1. Al4Co3Pt (Im-3m, #229): PBEsol density of states N(E) averaged over approximately EF ± 0.2 eV 0.466 states/eV per atom, degree of spin polarisation around EF 43.79 %, maximum site-projected spin moment 0.447 μB
2. BaGaPd2 (R-3m, #166), (0001) in-plane biaxial strain of -0.5%: TASK density of states N(E) averaged over approximately EF ± 0.2 eV 0.417 states/eV per atom, mean carrier speed at the Fermi energy 6.009 10⁵ m/s
3. Al3Co2Cu (P4/mmm, #123), (100) in-plane biaxial strain of -0.75%: BEEF-vdW density of states N(E) averaged over approximately EF ± 0.2 eV 0.447 states/eV per atom, elastic strain energy 1.077 meV atom⁻¹, mean in-plane normal stress in the tension-positive convention -1.841 GPa
4. Ni5AgSe (P4/mmm), on the lattice of Pd5AgSe: optB88-vdW density of states N(E) averaged over approximately EF ± 0.2 eV 1.715 states/eV per atom
5. Co3GeRuSi3 (R3, #146), (0001) in-plane biaxial strain of -3%: r²SCAN density of states N(E) averaged over approximately EF ± 0.2 eV 0.307 states/eV per atom, degree of spin polarisation around EF -55.97 %, maximum site-projected spin moment 0.403 μB
6. Ni2TiZn (P4/mmm, #123): MS0 density of states N(E) averaged over approximately EF ± 0.2 eV 0.746 states/eV per atom, mean carrier speed at the Fermi energy 3.224 10⁵ m/s
7. MoMn2Al5 (I4/mmm), -3% uniaxial strain along [100]: HSE06 density of states N(E) averaged over approximately EF ± 0.2 eV 0.293 states/eV per atom, degree of spin polarisation around EF -23.04 %, maximum site-projected spin moment 3.647 μB
8. AlCu3Nb (Cmcm, #63), +1.5% [001] uniaxial strain: mBEEF density of states N(E) averaged over approximately EF ± 0.2 eV 0.439 states/eV per atom
9. Al5IrNi3Ru (P4mm, #99), (001) in-plane biaxial strain of +1%: PBEsol density of states N(E) averaged over approximately EF ± 0.2 eV 0.435 states/eV per atom, mean in-plane normal stress in the tension-positive convention 2.084 GPa
10. AlMoNb2 (Immm, #71): rSCAN density of states N(E) averaged over approximately EF ± 0.2 eV 0.765 states/eV per atom, mean carrier speed at the Fermi energy 3.212 10⁵ m/s
11. La4Co2ZnCd2 (Pm), +1.5% biaxial strain in the (001) plane: PBEsol density of states N(E) averaged over approximately EF ± 0.2 eV 0.806 states/eV per atom, elastic strain energy 2.039 meV atom⁻¹, mean in-plane normal stress in the tension-positive convention 1.011 GPa
12. AsHf3P (Cmcm, #63): HISS density of states N(E) averaged over approximately EF ± 0.2 eV 0.238 states/eV per atom
13. Ti5WFe4 (P4/mmm), at 4 GPa: r2SCAN+SOC density of states N(E) averaged over approximately EF ± 0.2 eV 0.389 states/eV per atom
14. phosphorus (Im-3m, #229): vdW-DF3-opt2 density of states N(E) averaged over approximately EF ± 0.2 eV 0.482 states/eV per atom, mean carrier speed at the Fermi energy 15.62 10⁵ m/s, relative total energy (R-3m phase taken as zero) 615.3 meV atom⁻¹
15. CoMnRhSi (F-43m, #216): HSE06 density of states N(E) averaged over approximately EF ± 0.2 eV 0.215 states/eV per atom, degree of spin polarisation around EF 61.88 %, maximum site-projected spin moment 3.768 μB
16. SrMg2Cu (Cmcm): BEEF-vdW (remark: doubtful: the k-mesh, or the interpolation on it, may be too coarse) density of states N(E) averaged over approximately EF ± 0.2 eV 0.554 states/eV per atom